First-principles data

PBE run on InGaAlSb3 in No. 1, neutral Al vacancy (site 1 of 2), 24-atom supercell, elemental reference states (remark: doubtful: it includes the strain energy of another functional's geometry) finished: defect formation energy = 1.8 eV
CHGNet 0.3.0 (machine-learned potential) run on wurtzite CuCl in P63mc, (11-20) surface, 3.8 Å film finished: surface energy = 0.0 J/m²
HSE06@PBE run on ilmenite-type LiNbO3 in R-3, (10-11) surface, 4.3 Å film finished: electron affinity = 3.3 eV [experiment: LiNbO3 (R3c): electron affinity = 1.5 eV]
rev-vdW-DF2 run on SnPtSe4 in No. 12 finished: lattice constant a = 13.00 Å, lattice constant b = 3.825 Å, lattice constant c = 6.600 Å, density = 7.310 g/cm³, mean distance to the nearest neighbour = 2.574 Å, β of the conventional cell = 119.3 °
LDA run on (110)-oriented chalcopyrite AgGaSe2 surface, 8.4 Å thin film finished: ionization potential = 5.9 eV
revPBE+D3(BJ) run on (111)-oriented α-Sn surface in No. 227, 15.1 Å film with H-terminated surfaces finished: ionization potential = 4.5 eV
LDA run on alpha-TiBr3, 2D form, 2L finished: density of states within about 0.2 eV of the Fermi level = 0.747 states/eV per atom, spin polarisation near the Fermi level = 97.63 %, largest spin moment on one atom = 0.852 μB
mBJ run on Mg3ZnS2Te2 in No. 35, neutral S interstitial, supercell of 32 atoms finished: calculated widest gap near the Fermi level = 2.709 eV, calculated gap between filled and empty levels = 2.709 eV
LDA run on (11-20)-oriented AlGaMgO4 surface in No. 160, 4.7 Å thin film (remark: doubtful: it includes the strain energy of another functional's geometry) finished: surface energy = 1.3 J/m²
HSE06 run on InGaAsSb in No. 156, neutral As vacancy (next to 1 Ga and 3 In), supercell of 32 atoms (remark: doubtful) finished: net spin moment of the cell = 0.000 μB, largest spin moment on one atom = 0.000 μB
r2SCAN run on 3R-MoSSe in R3m, sheet, 3 layers finished: hole mass (harmonic mean over directions) = 0.935 m_e
PBE run on (001)-oriented cubic RuSe2 surface, 8.9 Å thin film finished: ionization potential = 4.9 eV
PBEsol run on InAlPAs in R3m, (11-20) surface, 6.1 Å film finished: calculated smallest direct gap = 0.529 eV
WC run on InGaBi2 in R-3m, (11-20) surface, 6.4 Å film (remark: doubtful) finished: density of states within about 0.2 eV of the Fermi level = 0.533 states/eV per atom
PBE run on AgCu7O4 in P2/m, P substituting for O (4-fold site), 1 in 8 (remark: doubtful: it includes the strain energy of another functional's geometry) finished: substitution energy = 1.8 eV
r2SCAN run on Hf2Sn2TeS3Se4 in No. 1 finished: mean electron mass = 0.57 electron masses